First-principles data

crystal  space group  system  method  remark  result
rutile GeO2  P42/mnm  Al on Ge's site next to N on O's site, charge +1, spin 1/2, about C1 symmetry, nucleus: O with 3 Ge at 1.85 to 1.92 Å, 2.5 Å from the atom with the most spin  HSE  this charge is never the stable one  l = 1 component of the spin population in the atom's PAW sphere 0.012 electrons
atomic N adsorbed on GaN(10-10), with one F on each top Ga and one H on each top N  -  coverage 1.01 per nm²  rev-vdW-DF2//r²SCAN+rVV10  not checked against measurements; at best metastable, as a reacted form is lower in r2SCAN+rVV10; a bond of the surface opens  adsorption energy (negative if bound) -1.34 eV; E$_{ads}$ (vs. ½ N$_{2}$) 3.82 eV
diamond (carbon)  -  Sn-vacancy complex (Sn$_\text{C}$–V$_\text{C}$), spin-polarized, total moment 1 μB at charge state -1 and 0 μB at charge state -2  HISS  -  mass-weighted atomic displacement between the relaxed -1 and -2 charge states 0.18 amu^½ Å; maximum atomic displacement between charge states -1 and -2 0.01 Å
added La atom in a-MoN  -  relaxation started from the biggest holes in the network, averaged over sites  RPBE on r²SCAN geometries  the same calculation in r2SCAN missed its lab check; a learned potential made the glass; an estimate, as the glass settled further at some sites; some hops end in hardly any well; single hops understate the barrier to diffusion  E$_{sol}$ at the saddle point of the easiest hop, referenced to bulk La 0.84 eV
a shorted capacitor of wurtzite Al0.86Sc0.14N (0001) between N-ended TaN(111) electrodes  -  8 cation planes thick, ordered alloy with zigzag chains of the rarer cation, rock-salt TaN strained to fit the film, abrupt single-domain model  PBEsol with a finer k-mesh on r²SCAN+rVV10 geometries  the same calculation in r2SCAN+rVV10 missed its lab check; an electrode reconstructed; includes any change in the interface's bonding  n-type Schottky barrier for P away from the electrode relative to P toward it 0.07 eV
Si at Hf's lattice site in an m-HfO$_{2}$(001) stack between TiN(111) electrodes  -  interface 1, 2.4 Å from the electrode's outermost plane, site with 6 O neighbours, 6.3×10¹³ per cm²  GGA-PBEsol  one site in one model; the defect moves or rebonds away from this site; another form of the defect shifts it differently; the oxide holds a little charge at the Fermi level; only its sign was checked against measurements  ΔSBH for electrons (positive = increase in effective work function) 0.19 eV
interstitial O in amorphous In-Ga-Zn oxide (In:Ga:Zn = 3:2:1)  -  -  HISS  a learned potential made the glass; not checked against measurements; it may sooner change its charge at most sites; a lower hop is often missed  standard deviation over sites of the lowest single-hop barrier (charge 0, the O-O bond passes to another pair of O) 0.36 eV
transition state of the gas-phase ligand exchange Ir(hfac)(CO)2 + BH3 → IrH(CO)2 + BH2OC(CF3)(CHC(CF3)(O))  -  singlet path, step 2 of 2; hfac: hexafluoroacetylacetonate  ωB97X-D3(BJ)  -  r_Ir–O (bond cleaved in the reaction) 2.07 Å; Mayer bond order of the Ir–O bond broken in the reaction 0.36; r_B–H (bond cleaved in the reaction) 1.76 Å; Mayer bond order of the B–H bond broken in the reaction 0.23; Ir-H bond distance (bond that forms during the reaction) 1.63 Å; Ir–H Mayer BO (bond made in the reaction) 0.67
breaking of the silicon-silicon bond in SiH(SiH$_{3}$)$_{2}$-SiH$_{3}$ (a molecular model of silicon) by the OH⁻ ion in water  -  3 extra explicit H2O, [etchant] = 1 M, associative pathway  PBE0-D3(BJ)/SMD//B3LYP-D4  this method missed its lab check  Gibbs free energy of the product complex relative to the separated reactants at 25 °C -32.1 kJ mol⁻¹
glassy GeSe  -  reaction Ge-Ge + NH3 → Ge-NH2 + H-Ge of one molecule with one Ge-Ge bond, at one 2.5 Å bond picked for a low transition state and for a low product, with the attacked Ge bonded to 3 Se and 1 Ge, and the leaving Ge to 4 Ge at angles of 82°, 107° and 112° to the bond  transition-state theory on r²SCAN+rVV10  not checked against measurements; a learned potential made the glass; no tunnelling or back reaction  log10 of the attempt frequency in s⁻¹ at 25 °C, including the zero-point energy factor 15.7; lg k at 400 °C (rate constant k in s⁻¹, reactant molecule already beside the bond) 5.8; lg r at 400 °C (reaction frequency r per bond in s⁻¹, gas uptake equilibrated at 1 bar) -2.1; log10 of the attempt frequency in s⁻¹ at 400 °C, including the zero-point energy factor 14.1; lg k at 900 °C (rate constant k in s⁻¹, reactant molecule already beside the bond) 8.9; lg r at 900 °C (reaction frequency r per bond in s⁻¹, gas uptake equilibrated at 1 bar) 1.1
hydroxylated hexagonal La2O3(0001), with 10.0 OH per nm²  -  Ta atom (in C8H20N2OTa; bonded to 2 N and O, and to 2 O of the surface) of the adsorbed product of the step O-Ta(NtBu)(NEt2)2* + H2O → O-Ta(NtBu)(NEt2)(OH)* + HNEt2 (earlier: Ta(NtBu)(NEt2)3 binds at O-H and loses NEt2 as HNEt2), coverage 0.83 per nm²  r²SCAN+rVV10  one of several forms of this termination; the surface is metastable, as it has a lower form; the product may have lower forms  minimum bond distance r$_{min}$(Ta–N) 1.82 Å; longest Ta–N bond length 2.03 Å; internuclear distance of the tantalum-oxygen bond 2.02 Å; shortest adsorbate–surface Ta–O distance 1.89 Å; longest Ta–O(surf) bond length 2.21 Å; vertical distance above the highest heavy atom of the adsorbate-free surface 1.5 Å
reaction Hf(cyclo[C(CH2)CHCHCHCH])* → Hf* + cyclo[C(CH2)CHCHCHCH]* on Hf/N-terminated HfN(100)  -  -  optB88-vdW//rev-vdW-DF2  this method puts whole depositions too far uphill  reaction energy relative to isolated adsorbed species, without coadsorbate interactions 0.99 eV